First-principles data

1. K2MgSiTe4 (I-4): WC lowest optical phonon at the zone centre (negative if imaginary) 32.58 cm⁻¹
2. GeAsSe (Pnna, #52), uniaxial strain ∥ [010]: +1.5%: rVV10 lowest optical phonon at the zone centre (negative if imaginary) 23.24 cm⁻¹
3. C$_{2}$BiO$_{3}$ (C2/m, #12): HSE06+D3 (remark: doubtful: two programs disagree under rVV10) lowest optical phonon at the zone centre (negative if imaginary) 71.37 cm⁻¹
4. ordered Sr$_{0.75}$Ca$_{0.25}$Se$_{2}$ (P2, #3), uniaxially strained by +2.4% along [001], zero transverse strain: DFT-HSE06 lowest optical phonon at the zone centre (negative if imaginary) 50.14 cm⁻¹